Calculated properties

ZnVO3 in #62 was studied in r²SCAN+U, where its elastic stiffness constant C11 equals 420 GPa, its elastic stiffness constant C12 equals 131 GPa, its elastic stiffness constant C13 equals 172 GPa, its elastic stiffness constant C22 equals 346 GPa, its elastic stiffness constant C23 equals 105 GPa and its elastic stiffness constant C33 equals 345 GPa.
C7H12Cl2O in #2 was studied in r²SCAN+rVV10, where its shortest C–H distance equals 1.09 angstrom, its shortest C–O distance equals 1.22 angstrom and its shortest C–Cl distance equals 1.78 angstrom.
Within r²SCAN, MgTi2S4 in C2/m is found to have a ΔEf of -1.62 eV atom⁻¹.
Within r²SCAN, L12 CoNi3 in Pm-3m is found to have an ε2^inter(3 eV) of 10 and an ε2^inter(5 eV) of 3.7.